Simulation summary

Nb₈In [I4/mmm, no. 139]; r2SCAN meta-GGA; spectral reflectance R(λ) at 450 nm 53 %; spectral reflectance R(λ) at 550 nm 60 %; spectral reflectance R(λ) at 633 nm 64 %; spectral reflectance R(λ) at 650 nm 65 %